Calculated properties

hydroxylated (1̄11) surface of monoclinic HfO₂ with terminal and bridging OH coverages of 2.3 and 2.3 nm⁻², respectively, reaction RuCp2 → Ru(C5H5)* + C5H5* (RuCp2 = bis(cyclopentadienyl)ruthenium), 1.31 nm² cell by rev-vdW-DF2//r²SCAN+rVV10 (remark: r2SCAN+rVV10 missed its lab check on barriers; the adsorbed and transition states count from slightly different forms of the surface) -> transition-state energy relative to the adsorbed state 2.10 eV
bare Rh(111), reaction [C6H5N]H* + Ru(EtCp)2 → [C6H5N]Ru(EtCp)* + EtCpH (Ru(EtCp)2 = bis(ethylcyclopentadienyl)ruthenium) at a full inhibitor layer of aniline (bound by aniline → C6H6N* + ½ H2; 3.0 per nm²), 0.99 nm² cell by rev-vdW-DF2//r²SCAN+rVV10 (remark: not checked against measurements; crowded by its periodic images; its electronic state is in doubt; r2SCAN+rVV10's magnetism here may be an artefact) -> transition-state energy relative to the adsorbed state 2.56 eV
bare Cu(111), reaction Ru(tmm)(CO)3 → C7H5O3Ru* + H* (by C-H scission; Ru(tmm)(CO)3 = tricarbonyl(trimethylenemethane)ruthenium), 0.88 nm² cell, gas at 10 Pa by transition-state theory on r²SCAN+rVV10 (remark: this method missed its lab check on sticking probabilities; a lower, reacted state exists) -> Ea(from adsorbed state, 250 °C) in the Arrhenius rate law 0.50 eV, log10 of the first-order pre-exponential factor for reaction of the adsorbed species in s⁻¹ at 250 °C 13.9, base-10 logarithm of the unimolecular rate constant from the adsorbed state in s⁻¹ at 250 °C 9.1, base-10 logarithm of the reverse rate coefficient in s⁻¹ at 250 °C 8.8, base-10 logarithm of the reactive sticking coefficient, 250 °C -2.8
clean W(110), reaction MoCp2H2 → MoH(C5H5)2* + H* (MoCp2H2 = bis(cyclopentadienyl)dihydridomolybdenum) at a full inhibitor layer of bis(dimethylamino)dimethylsilane (bound by SiMe2(NMe2)2 → SiC4H12N* + C2H6N*; 1.3 per nm²), 1.48 nm² cell, gas at 10 Pa by transition-state theory on r²SCAN+rVV10 (remark: not checked against measurements; assumes that the H is carried off; from a constrained structure, not a true saddle; the inhibitors move aside, over an unknown barrier; the top may be a constrained point on the way into the layer; with estimated vibrations) -> log10 of net reaction events per site per second at 150 °C, disregarding competing reactions -15.4, log10 of net reaction events per site per second at 250 °C, disregarding competing reactions -12.6, log10 of net reaction events per site per second at 350 °C, disregarding competing reactions -10.6